Q: What does r²SCAN+rVV10 give for a perovskite cell of 8 SrTiO₃ units with co-substitution of 2 Sr by La and 2 Ti by Ga (one quasi-random cell, stress-free, space group Amm2, pseudocubic axes a ≤ b ≤ c) (remark: this method missed its lab check; functionals disagree on whether it's polar; the cell is polar, so this may be a frozen ferroelectric's response; its symmetry isn't settled; omits the quantum motion that keeps real SrTiO3 non-polar)?
A: The soft-mode frequency along a is 19 cm-1, the soft-mode frequency along b is 85 cm-1, the soft-mode frequency along c is 85 cm-1, the soft-mode share of the ionic permittivity along a is 0.98, the soft-mode share of the ionic permittivity along b is 0.42 and the soft-mode share of the ionic permittivity along c is 0.42.